First-principles data

Formula & Space group & System & Theory & Remark & Result \\
\hline
Sm$_{2}$MgHfO$_{6}$ & P2$_{1}$/c, no. 14 & (111) face, against: GaAs & band alignment (HSE06, as a correction to r2SCAN) & 4f levels left out & HSE06 conduction band offset relative to GaAs 2.55 eV; HSE06 VBO for holes coming from GaAs 2.32 eV; HSE06 limiting barrier height from GaAs at the most stable surface 2.32 eV \\
CaYNiTaO$_{6}$ & Pc, no. 7 & (010) face, against: GaAs & band alignment (HSE06, as a correction to r2SCAN+U) & about 0.4 eV more on a face of like energy & HSE06 conduction band offset relative to GaAs 1.40 eV; HSE06 limiting barrier height from GaAs at the most stable surface 1.40 eV \\
Sc$_{2}$TiO$_{5}$ & P1, no. 1 & (1$\bar{3}$0) face & band alignment (HSE06, as a correction to r2SCAN) & a learned potential puts a cut that couldn't be used 0.10 J/m² lower & HSE06 conduction band offset relative to GaAs 1.81 eV; HSE06 VBO for holes coming from GaAs 1.88 eV; HSE06 limiting barrier height from GaAs at the most stable surface 1.81 eV \\
orthorhombic perovskite yttrium scandate & - & (112) face, against: GaAs & band alignment (HSE06, as a correction to r2SCAN) & - & HSE06 conduction band offset relative to GaAs 2.86 eV; HSE06 VBO for holes coming from GaAs 2.11 eV; HSE06 limiting barrier height from GaAs at the most stable surface 2.11 eV \\
CaNdNiTaO$_{6}$ & Pc, no. 7 & (010) face, against: GaAs & band alignment (HSE06, as a correction to r2SCAN+U) & 4f levels left out & HSE06 conduction band offset relative to GaAs 1.80 eV; HSE06 VBO for holes coming from GaAs 1.96 eV; HSE06 limiting barrier height from GaAs at the most stable surface 1.80 eV \\
Ra$_{3}$Mo$_{2}$O$_{9}$ & R$\bar{3}$c, no. 167 & (01$\bar{1}$2) face, against: GaAs & band alignment (HSE06, as a correction to r2SCAN+U) & - & HSE06 conduction band offset relative to GaAs 1.42 eV; HSE06 VBO for holes coming from GaAs 1.42 eV; HSE06 limiting barrier height from GaAs at the most stable surface 1.42 eV \\
Y$_{2}$MgGeO$_{6}$ & P2$_{1}$/c, no. 14 & (010) face, against: GaAs & band alignment (HSE06, as a correction to r2SCAN) & - & HSE06 conduction band offset relative to GaAs 2.93 eV; HSE06 VBO for holes coming from GaAs 2.48 eV; HSE06 limiting barrier height from GaAs at the most stable surface 2.48 eV \\
Gd$_{2}$TiO$_{5}$ & Pnma, no. 62 & (210) face, against: GaAs & band alignment (HSE06, as a correction to r2SCAN) & - & HSE06 conduction band offset relative to GaAs 1.96 eV; HSE06 VBO for holes coming from GaAs 1.90 eV; HSE06 limiting barrier height from GaAs at the most stable surface 1.90 eV \\
GeSi$_{2}$O$_{6}$ & Pnma, no. 62 & (100) face, against: GaAs & band alignment (HSE06, as a correction to r2SCAN) & - & HSE06 conduction band offset relative to GaAs 0.09 eV; HSE06 VBO for holes coming from GaAs 4.48 eV; HSE06 min(CBO, VBO) vs. GaAs 0.09 eV \\
Y2WO6 & P212121 & (112) surface & band alignment (HSE06, as a correction to r2SCAN) & from the mean of two faces 0.5 eV apart; about 0.4 eV more on a face of like energy & HSE06 conduction band offset relative to GaAs 0.96 eV; HSE06 limiting barrier height from GaAs at the most stable surface 0.96 eV \\